HSE06 hybrid DFT gives a C vacancy neighboring N replacing C in 4H-silicon carbide (h and k C sites, moment 0 μB for q = +1 and 1 μB for q = 0, metastable structure for q = +1) (remark: such energies were too low in their lab check) a vertical emission energy if radiative (electron capture at charge +1) of 0.87 eV, a vertical photoionization energy (electron release from charge 0) of 2.02 eV, a vertical emission energy if radiative (hole capture at charge 0) of 1.13 eV and a vertical photoionization energy (hole release from charge +1) of 2.27 eV.